Calculated properties

formula  space group  case  theory  remark  energy of formation [eV]
BaLaTi2O5  P4/mmm  neutral La self-interstitial (La_i), 36-atom cell, from the pure elements  DFT-PBEsol  -  7.77
La2Rh3Al  R-3m  neutral La-on-Al antisite defect (La_Al), 24-atom cell, from the pure elements  DFT-PBEsol  -  2.42
V2S  P4/nmm  neutral S monovacancy (v_S), 24-atom cell, V-rich  HSE06+D3(BJ)  doubtful: it includes the strain energy of another functional's geometry  1.47
Zr3TiMoC5  Cm  neutral C vacancy (site 5 of 5), 30-atom cell, from the pure elements  r²SCAN+D3(BJ)-ATM  -  -0.48